Crystal	Space group	Theory	Result
Rb2ThBr5Cl	I4mm	r2SCAN+rVV10	electron DOS effective mass 8.4 m_0; NC (300 K) 6.1e+20 cm^-3; energy separation between the two lowest conduction bands 0.19 eV; hole effective mass mh* 1.8 m_0; mh* (DOS) 6.1 m_0; effective density of states at the valence band edge at room temperature 3.8e+20 cm^-3
SiO2	C2221	r²SCAN	electron DOS effective mass 0.55 m_0; NC (300 K) 1e+19 cm^-3; energy separation between the two lowest conduction bands 2.04 eV; hole effective mass mh* 2.8 m_0; mh* (DOS) 6.4 m_0; effective density of states at the valence band edge at room temperature 4e+20 cm^-3
Na3Th2PuN6	C2/m	r²SCAN	electron DOS effective mass 1.8 m_0; NC (300 K) 5.9e+19 cm^-3; spacing of the two lowest conduction bands in the spin channel of the CBM 0.18 eV; spin splitting between the conduction band edges 0.26 eV; hole effective mass mh* 1.2 m_0; mh* (DOS) 1.6 m_0
Bi2RuO5	P21/c	r²SCAN	electron DOS effective mass 7.8 m_0; NC (300 K) 5.5e+20 cm^-3; spacing of the two lowest conduction bands in the spin channel of the CBM 0.00 eV; hole effective mass mh* 0.87 m_0; mh* (DOS) 3.0 m_0; effective density of states at the valence band edge at room temperature 1.3e+20 cm^-3